Q: What does r²SCAN+rVV10 shifted to the HSE06 gap give for Tl2NdPmSe4 in P2/m?
A: The refractive index at 589 nm (along b) is 2.98, the refractive index at 589 nm (along a) is 2.99 and the refractive index at 589 nm (perpendicular to the ab plane) is 3.04.

Q: What does r²SCAN shifted to the HSE06 gap+SOC give for orthorhombic CsBi2CuS4 in Cmc21?
A: The refractive index at 589 nm (along a) is 4.00, the refractive index at 589 nm (along b) is 3.83 and the refractive index at 589 nm (along c) is 4.20.

Task: estimate the r²SCAN shifted to the HSE06 gap+SOC result for trigonal Ba3Bi2TeO9 in P-3c1.
Answer: refractive index at 589 nm (across c) 2.43 and refractive index at 589 nm (along c) 2.36

Task: estimate the r²SCAN shifted to the HSE06 gap result for monoclinic KLiCN2 in P2/c.
Answer: refractive index at 589 nm (along c) 1.57, refractive index at 589 nm (along b) 1.86 and refractive index at 589 nm (perpendicular to the bc plane) 1.87

Q: What does r²SCAN shifted to the HSE06 gap give for triclinic AgCu5F12 in P-1?
A: The refractive index at 589 nm (at 33° from c) is 1.70, the refractive index at 589 nm (at 38° from b) is 1.89 and the refractive index at 589 nm (at 43° from a) is 1.98.

Task: estimate the r²SCAN+U shifted to the HSE06 gap result for orthorhombic MgV2O5 in Cmcm.
Answer: refractive index at 589 nm (along a) 1.86, refractive index at 589 nm (along b) 2.07 and refractive index at 589 nm (along c) 1.89

Task: estimate the r²SCAN+rVV10 shifted to the HSE06 gap result for monoclinic K2(NH3)H2 in Cm.
Answer: refractive index at 589 nm (at 8° from c) 1.58, refractive index at 589 nm (nearly perpendicular to the bc plane) 1.61 and refractive index at 589 nm (along b) 1.64

Q: What does r²SCAN+rVV10 shifted to the HSE06 gap give for orthorhombic Ba5P2OS in Cmc21?
A: The refractive index at 589 nm (along a) is 2.77, the refractive index at 589 nm (along b) is 3.02 and the refractive index at 589 nm (along c) is 2.95.

Task: estimate the r²SCAN+U shifted to the HSE06 gap result for MnSnO3 in R-3c.
Answer: refractive index at 589 nm (across c) 2.07 and refractive index at 589 nm (along c) 2.02

Task: estimate the r²SCAN shifted to the HSE06 gap result for trigonal K3YAs2O6 in P-3m1.
Answer: refractive index at 589 nm (across c) 1.83 and refractive index at 589 nm (along c) 1.75

Task: estimate the r²SCAN+U shifted to the HSE06 gap result for triclinic FeP2TeO8 in P-1.
Answer: refractive index at 589 nm (at 40° from b) 1.73, refractive index at 589 nm (at 50° from b) 1.84 and refractive index at 589 nm (at 32° from c) 1.85

Q: What does r²SCAN shifted to the HSE06 gap give for monoclinic Ba6Sc2Al4O15 in P2/c?
A: The refractive index at 589 nm (at 20° from a) is 1.87, the refractive index at 589 nm (along b) is 1.89 and the refractive index at 589 nm (at 18° from c) is 1.90.

Q: What does r²SCAN shifted to the HSE06 gap give for monoclinic Sr3CaHf4O12 in Pm?
A: The refractive index at 589 nm (along b) is 1.98, the refractive index at 589 nm (at 23° from c) is 1.98 and the refractive index at 589 nm (at 23° from a) is 1.99.

Task: estimate the r²SCAN shifted to the HSE06 gap result for trigonal CaGeSeO6 in P312.
Answer: refractive index at 589 nm (across c) 1.87 and refractive index at 589 nm (along c) 1.81

Q: What does r²SCAN+U shifted to the HSE06 gap give for VSe2O6 in P4cc?
A: The refractive index at 589 nm (across c) is 2.00 and the refractive index at 589 nm (along c) is 2.02.

In experiments on MnO2 (phase not stated), the refractive index is 2.25 (at 589 nm) and the refractive index is 2.4.
Q: What does r²SCAN+U+rVV10 shifted to the HSE06 gap give for rhombohedral MnO2 in R-3m?
A: The refractive index at 589 nm (across c) is 2.82 and the refractive index at 589 nm (along c) is 2.23.

Q: What does r²SCAN+rVV10 shifted to the HSE06 gap give for C3H5F6FeN4O3P in P-1?
A: The refractive index at 589 nm (nearly perpendicular to the ab plane) is 1.73, the refractive index at 589 nm (nearly perpendicular to the bc plane) is 2.05 and the refractive index at 589 nm (at 7° from b) is 2.08.

Q: What does r²SCAN shifted to the HSE06 gap give for monoclinic Li2ScNpSe4 in P2/m?
A: The refractive index at 589 nm (nearly perpendicular to the bc plane) is 2.56, the refractive index at 589 nm (at 7° from c) is 3.11 and the refractive index at 589 nm (along b) is 3.47.

Q: What does r²SCAN+rVV10 shifted to the HSE06 gap give for tetragonal Cu2MnSnTe4 in I-42m?
A: The refractive index at 589 nm (across c) is 3.05 and the refractive index at 589 nm (along c) is 3.21.

Task: estimate the r²SCAN+rVV10 shifted to the HSE06 gap result for trigonal KTlCaCl6 in P-31c.
Answer: refractive index at 589 nm (across c) 1.79 and refractive index at 589 nm (along c) 1.77

Task: estimate the r²SCAN+rVV10 shifted to the HSE06 gap result for triclinic C15H15Br2Cu2N3O3 in P-1.
Answer: refractive index at 589 nm (at 6° from a) 1.75, refractive index at 589 nm (at 21° from c) 1.99 and refractive index at 589 nm (at 16° from b) 2.37

Task: estimate the r²SCAN shifted to the HSE06 gap result for tetragonal Ce2O2Te in I4/mmm.
Answer: refractive index at 589 nm (across c) 2.48 and refractive index at 589 nm (along c) 2.43

Task: estimate the r²SCAN+rVV10 shifted to the HSE06 gap result for rhombohedral Ba8PN3Br4 in R-3m.
Answer: refractive index at 589 nm (across c) 2.49 and refractive index at 589 nm (along c) 2.44

Q: What does r²SCAN shifted to the HSE06 gap give for orthorhombic InNbB2O6 in Pmn21?
A: The refractive index at 589 nm (along a) is 2.05, the refractive index at 589 nm (along b) is 2.14 and the refractive index at 589 nm (along c) is 2.01.

Q: What does r²SCAN+rVV10 shifted to the HSE06 gap give for monoclinic Rb2Ac2NpS6 in C2/m?
A: The refractive index at 589 nm (perpendicular to the ab plane) is 1.99, the refractive index at 589 nm (along a) is 2.16 and the refractive index at 589 nm (along b) is 2.16.

Task: estimate the r²SCAN+rVV10 shifted to the HSE06 gap result for monoclinic HgPu2Br6 in C2/m.
Answer: refractive index at 589 nm (perpendicular to the bc plane) 2.03, refractive index at 589 nm (along c) 2.08 and refractive index at 589 nm (along b) 2.22

Task: estimate the r²SCAN+rVV10 shifted to the HSE06 gap result for monoclinic Tl5US5 in C2/m.
Answer: refractive index at 589 nm (at 20° from a) 3.16, refractive index at 589 nm (nearly perpendicular to the ac plane) 3.17 and refractive index at 589 nm (at 44° from c) 3.37

Task: estimate the r²SCAN shifted to the HSE06 gap result for Rb2BeO2 in P21/c.
Answer: refractive index at 589 nm (at 6° from a) 1.65, refractive index at 589 nm (along b) 1.67 and refractive index at 589 nm (nearly perpendicular to the ab plane) 1.68

Q: What does r²SCAN shifted to the HSE06 gap give for triclinic BaAgF6 in P-1?
A: The refractive index at 589 nm (at 44° from b) is 1.98, the refractive index at 589 nm (at 16° from a) is 2.03 and the refractive index at 589 nm (at 47° from b) is 2.32.

Task: estimate the r²SCAN+rVV10 shifted to the HSE06 gap result for orthorhombic Cs2ZrSb2 in Ibam.
Answer: refractive index at 589 nm (along a) 2.46, refractive index at 589 nm (along b) 2.48 and refractive index at 589 nm (along c) 2.73

In experiments on AlN (P63mc), the refractive index is 2.13 (hexagonal, single crystal, at 589 nm, in the basal plane) and the refractive index is 2.222 (at 500 nm, along c, 300 K).
Task: estimate the r²SCAN shifted to the HSE06 gap result for AlN.
Answer: refractive index at 589 nm (across c) 2.01 and refractive index at 589 nm (along c) 2.05

Task: estimate the r²SCAN shifted to the HSE06 gap result for UO2(IO3)2 in P21/c.
Answer: refractive index at 589 nm (at 58° from c) 1.91, refractive index at 589 nm (at 31° from a) 2.07 and refractive index at 589 nm (along b) 2.09